Formula, Space group, Theory, Remark, Computed band gap [eV], lab value
triclinic DyBO₃, P-1, r2SCAN, 4f levels left out, 5.6, -
orthorhombic CsBi₂F₇, Immm, DD-r2SCANH with spin-orbit coupling, -, 5.8, -
tetragonal Zr₂Bi₂H, P-4m2, r2SCAN+rVV10, -, 0.0, -
hexagonal Cs₂LiScBr₆, P-6m2, HSE06, -, 3.2, -
tetragonal ZrGeO₄, I4₁/amd, GW (G0W0@r2SCAN), -, 6.9, -
orthorhombic CaTm₂S₄, Imma, r2SCAN, 4f levels left out, 1.8, -
cubic RbAlO₂, Fd-3m, QSGW, -, 8.3, -
defect chalcopyrite ZnIn₂Se₄, -, r2SCAN, -, 1.5, "band gap = 1.82 eV (defect chalcopyrite, photoelectric)"
monoclinic AuSe, P2/m, r2SCAN+D4, -, 0.4, "AuSe (β, C2/m): band gap = 0.7 eV (bulk)"
Ca3CdS4, C2/m, GW (G0W0@r2SCAN), -, 4.3, -
SrZrO3, Pnma, HSE06, -, 4.9, -
NaYGa2Br6, P21/c, r2SCAN, -, 3.5, -
NiPdO4, P2/c, r2SCAN+rVV10, -, 1.1, -
orthorhombic KCuS, Pnma, HSE06, -, 3.0, -
rhombohedral PbMg(BO₃)₂, R-3, HSE06+D3, -, 3.9, -
Cs2RbYF6, Fm-3m, HSE06, -, 8.4, -